Computed values

According to r2SCAN, Mn migration by the interstitial mechanism in zinc-blende GaAs in F-43m (path: the lowest for long-range travel, charge +2) (remark: this method missed its lab check) has a migration volume (positive if pressure raises the barrier) of 3.7 Å³, a slope of the migration barrier with tensile biaxial strain in the (001) plane of -19 meV/%, a slope of the migration barrier with tensile strain under uniaxial stress along [110] (minimum over orientations) of -17 meV/% and a slope of the migration barrier with tensile strain under uniaxial stress along [110] (maximum over orientations) of -2 meV/%. According to PBEsol, Al migration by the vacancy mechanism in wurtzite ZnO in P63mc (path: the lowest for long-range travel within one plane, on Zn's site, paired with a vacancy of Zn, charge -1) (remark: a rival form or path lies close; not checked against measurements) has a migration volume (positive if pressure raises the barrier) of -5.0 Å³, a slope of the migration barrier with tensile biaxial strain in the (001) plane of 88 meV/%, a slope of the migration barrier with tensile strain under uniaxial stress along [100] (minimum over orientations) of -11 meV/% and a slope of the migration barrier with tensile strain under uniaxial stress along [100] (maximum over orientations) of 78 meV/%. At the HSE06 level, diffusion of interstitial Zr in diamond-cubic Ge (path: the lowest for long-range travel, charge +2) (remark: the same calculation in r2SCAN missed its lab check) shows a migration volume (positive if pressure raises the barrier) of 12.6 Å³, a slope of the migration barrier with tensile biaxial strain in the (001) plane of -74 meV/%, a slope of the migration barrier with tensile strain under uniaxial stress along [110] (minimum over orientations) of -49 meV/% and a slope of the migration barrier with tensile strain under uniaxial stress along [110] (maximum over orientations) of -23 meV/%. According to HSE06, diffusion of interstitial Zn in ordered Hf0.5Zr0.5O2 in Pc (an ordered alloy, path: the lowest for long-range travel along one line, charge +2) (remark: a rival form or path lies close; not checked against measurements) has a migration volume (positive if pressure raises the barrier) of 0.4 Å³, a slope of the migration barrier with tensile biaxial strain in the (001) plane of -19 meV/% and a slope of the migration barrier with tensile strain under uniaxial stress along [100] of -25 meV/%. At the r2SCAN level, diffusion of interstitial Fe in diamond cubic Si in Fd-3m (path: the lowest for long-range travel, charge 0) (remark: this method missed its lab check) shows a migration volume (positive if pressure raises the barrier) of 6.3 Å³, a slope of the migration barrier with tensile biaxial strain in the (001) plane (minimum over orientations) of -49 meV/%, a slope of the migration barrier with tensile biaxial strain in the (001) plane (maximum over orientations) of -47 meV/%, a slope of the migration barrier with tensile strain under uniaxial stress along [110] (minimum over orientations) of -34 meV/% and a slope of the migration barrier with tensile strain under uniaxial stress along [110] (maximum over orientations) of -12 meV/%. According to PBEsol, O-vacancy-assisted migration of O-site Cl in rocksalt MgO (path: the lowest for long-range travel, charge +3) (remark: a rival form or path lies close; an unconfirmed saddle; not checked against measurements) has a migration volume (positive if pressure raises the barrier) of 4.9 Å³, a slope of the migration barrier with tensile biaxial strain in the (001) plane (minimum over orientations) of -119 meV/%, a slope of the migration barrier with tensile biaxial strain in the (001) plane (maximum over orientations) of -41 meV/%, a slope of the migration barrier with tensile strain under uniaxial stress along [110] (minimum over orientations) of -163 meV/% and a slope of the migration barrier with tensile strain under uniaxial stress along [110] (maximum over orientations) of 51 meV/%. At the HSE06 level, diffusion of interstitial As in alpha-BeO (path: the lowest for long-range travel, charge -1) (remark: a rival form or path lies close; not checked against measurements) shows a migration volume (positive if pressure raises the barrier) of 1.0 Å³, a slope of the migration barrier with tensile biaxial strain in the (001) plane of -19 meV/%, a slope of the migration barrier with tensile strain under uniaxial stress along [100] (minimum over orientations) of -48 meV/% and a slope of the migration barrier with tensile strain under uniaxial stress along [100] (maximum over orientations) of 26 meV/%. According to PBEsol, Mo migration by the vacancy mechanism in hcp Co in P63/mmc (path: the lowest for long-range travel, on Co's site, paired with a vacancy of Co) (remark: a rival form or path lies close; the same calculation in RPBE missed its lab check) has a migration volume (positive if pressure raises the barrier) of 2.1 Å³, a slope of the migration barrier with tensile biaxial strain in the (001) plane of -29 meV/%, a slope of the migration barrier with tensile strain under uniaxial stress along [100] (minimum over orientations) of -48 meV/% and a slope of the migration barrier with tensile strain under uniaxial stress along [100] (maximum over orientations) of 54 meV/%. According to r2SCAN, Au-vacancy-assisted migration of Au-site Zr in face-centered cubic Au (path: the lowest for long-range travel) (remark: the same calculation in PBEsol missed its lab check) has a migration volume (positive if pressure raises the barrier) of 2.4 Å³, a slope of the migration barrier with tensile biaxial strain in the (111) plane (minimum over orientations) of -25 meV/%, a slope of the migration barrier with tensile biaxial strain in the (111) plane (maximum over orientations) of 0 meV/%, a slope of the migration barrier with tensile strain under uniaxial stress along [100] (minimum over orientations) of -66 meV/% and a slope of the migration barrier with tensile strain under uniaxial stress along [100] (maximum over orientations) of 31 meV/%. According to r2SCAN, Ru-vacancy-assisted migration of Ru-site Ti in hexagonal close-packed Ru (path: the lowest for long-range travel) (remark: a rival form or path lies close; the same calculation in PBEsol missed its lab check) has a migration volume (positive if pressure raises the barrier) of 1.9 Å³, a slope of the migration barrier with tensile biaxial strain in the (001) plane of -81 meV/%, a slope of the migration barrier with tensile strain under uniaxial stress along [100] (minimum over orientations) of -65 meV/% and a slope of the migration barrier with tensile strain under uniaxial stress along [100] (maximum over orientations) of 24 meV/%. At the RPBE level, Si migration by the vacancy mechanism in Al in Fm-3m (path: the lowest for long-range travel, on Al's site, paired with a vacancy of Al) (remark: a rival form or path lies close; the same calculation in PBEsol missed its lab check) shows a migration volume (positive if pressure raises the barrier) of 3.3 Å³, a slope of the migration barrier with tensile biaxial strain in the (111) plane (minimum over orientations) of -21 meV/%, a slope of the migration barrier with tensile biaxial strain in the (111) plane (maximum over orientations) of -4 meV/%, a slope of the migration barrier with tensile strain under uniaxial stress along [100] (minimum over orientations) of -34 meV/% and a slope of the migration barrier with tensile strain under uniaxial stress along [100] (maximum over orientations) of 10 meV/%. According to PBEsol, diffusion of interstitial In in α-Al2O3 (path: the lowest for long-range travel along one line, charge +1) (remark: a rival form or path lies close; not checked against measurements) has a migration volume (positive if pressure raises the barrier) of 2.5 Å³, a slope of the migration barrier with tensile biaxial strain in the (001) plane of -296 meV/%, a slope of the migration barrier with tensile strain under uniaxial stress along [100] (minimum over orientations) of -152 meV/% and a slope of the migration barrier with tensile strain under uniaxial stress along [100] (maximum over orientations) of -13 meV/%. According to r2SCAN, Si-vacancy-assisted migration of Si-site Te in 4H-CSi in P63mc (path: the lowest for long-range travel within one plane, charge +1) (remark: a rival form or path lies close; not checked against measurements) has a migration volume (positive if pressure raises the barrier) of 11.6 Å³. At the HSE06 level, In-vacancy-assisted migration of In-site Ti in cubic InP in F-43m (path: the lowest for long-range travel, charge -2) (remark: the same calculation in r2SCAN missed its lab check) shows a migration volume (positive if pressure raises the barrier) of 0.4 Å³, a slope of the migration barrier with tensile biaxial strain in the (001) plane (minimum over orientations) of -46 meV/%, a slope of the migration barrier with tensile biaxial strain in the (001) plane (maximum over orientations) of 71 meV/%, a slope of the migration barrier with tensile strain under uniaxial stress along [110] (minimum over orientations) of -29 meV/% and a slope of the migration barrier with tensile strain under uniaxial stress along [110] (maximum over orientations) of 48 meV/%. At the r2SCAN level, diffusion of interstitial B in bixbyite O3Y2 (path: the lowest for long-range travel, charge +3) (remark: a rival form or path lies close; not checked against measurements) shows a migration volume (positive if pressure raises the barrier) of -3.3 Å³, a slope of the migration barrier with tensile biaxial strain in the (001) plane (minimum over orientations) of -66 meV/%, a slope of the migration barrier with tensile biaxial strain in the (001) plane (maximum over orientations) of 84 meV/%, a slope of the migration barrier with tensile strain under uniaxial stress along [110] (minimum over orientations) of -39 meV/% and a slope of the migration barrier with tensile strain under uniaxial stress along [110] (maximum over orientations) of 92 meV/%. At the HSE06 level, N-vacancy-assisted migration of N-site S in 2H-AlN (path: the lowest for long-range travel within one plane, charge +2) (remark: the pair may not be bound; a rival form or path lies close; not checked against measurements) shows a migration volume (positive if pressure raises the barrier) of 2.5 Å³, a slope of the migration barrier with tensile biaxial strain in the (001) plane of -44 meV/%, a slope of the migration barrier with tensile strain under uniaxial stress along [100] (minimum over orientations) of -73 meV/% and a slope of the migration barrier with tensile strain under uniaxial stress along [100] (maximum over orientations) of 97 meV/%. According to HSE06, diffusion of interstitial Br in ferroelectric orthorhombic HfO2 (path: the lowest for long-range travel along one line, charge +1) (remark: a rival form or path lies close; not checked against measurements) has a migration volume (positive if pressure raises the barrier) of -1.8 Å³, a slope of the migration barrier with tensile biaxial strain in the (001) plane of 115 meV/% and a slope of the migration barrier with tensile strain under uniaxial stress along [100] of 60 meV/%. At the r2SCAN level, diffusion of interstitial O in Cu in Fm-3m (path: the lowest for long-range travel) (remark: the same calculation in PBEsol missed its lab check) shows a migration volume (positive if pressure raises the barrier) of 1.7 Å³, a slope of the migration barrier with tensile biaxial strain in the (111) plane (minimum over orientations) of -127 meV/%, a slope of the migration barrier with tensile biaxial strain in the (111) plane (maximum over orientations) of 12 meV/% and a slope of the migration barrier with tensile strain under uniaxial stress along [100] of -3 meV/%. According to r2SCAN, diffusion of interstitial Ni in wurtzite GaN in P63mc (path: the lowest for long-range travel within one plane, charge +2) (remark: a rival form or path lies close; not checked against measurements) has a migration volume (positive if pressure raises the barrier) of 7.3 Å³. According to HSE06, diffusion of interstitial Br in diamond (C) (path: the lowest for long-range travel, charge +1) (remark: the same calculation in r2SCAN missed its lab check) has a migration volume (positive if pressure raises the barrier) of 0.2 Å³, a slope of the migration barrier with tensile biaxial strain in the (001) plane (minimum over orientations) of -40 meV/%, a slope of the migration barrier with tensile biaxial strain in the (001) plane (maximum over orientations) of 2 meV/%, a slope of the migration barrier with tensile strain under uniaxial stress along [110] (minimum over orientations) of -290 meV/% and a slope of the migration barrier with tensile strain under uniaxial stress along [110] (maximum over orientations) of 292 meV/%. At the PBEsol level, Au migration by the vacancy mechanism in C54 TiSi2 in Fddd (path: the lowest for long-range travel along one line, on Ti's site, paired with a vacancy of Ti) (remark: a rival form or path lies close; not checked against measurements) shows a migration volume (positive if pressure raises the barrier) of 8.0 Å³, a slope of the migration barrier with tensile biaxial strain in the (001) plane of -116 meV/% and a slope of the migration barrier with tensile strain under uniaxial stress along [100] of -65 meV/%. According to r2SCAN, La-vacancy-assisted migration of La-site In in hexagonal La2O3 in P-3m1 (path: the lowest for long-range travel within one plane, charge -3) (remark: a rival form or path lies close; not checked against measurements) has a migration volume (positive if pressure raises the barrier) of 1.5 Å³, a slope of the migration barrier with tensile biaxial strain in the (001) plane of 114 meV/%, a slope of the migration barrier with tensile strain under uniaxial stress along [100] (minimum over orientations) of -22 meV/% and a slope of the migration barrier with tensile strain under uniaxial stress along [100] (maximum over orientations) of 90 meV/%. According to PBEsol, O-vacancy-assisted migration of O-site Cl in α-quartz GeO2 in P3121 (path: the lowest for long-range travel along one line, charge +1) (remark: a rival form or path lies close; not checked against measurements) has a migration volume (positive if pressure raises the barrier) of -0.1 Å³, a slope of the migration barrier with tensile biaxial strain in the (001) plane of -18 meV/%, a slope of the migration barrier with tensile strain under uniaxial stress along [100] (minimum over orientations) of -12 meV/% and a slope of the migration barrier with tensile strain under uniaxial stress along [100] (maximum over orientations) of 6 meV/%. At the HSE06 level, Cl migration by the vacancy mechanism in monoclinic ZrO2 in P21/c (path: the lowest for long-range travel within one plane, on O's site, paired with a vacancy of O, charge +1) (remark: a rival form or path lies close; not checked against measurements) shows a migration volume (positive if pressure raises the barrier) of 1.9 Å³, a slope of the migration barrier with tensile biaxial strain in the (001) plane of -12 meV/% and a slope of the migration barrier with tensile strain under uniaxial stress along [100] of -21 meV/%.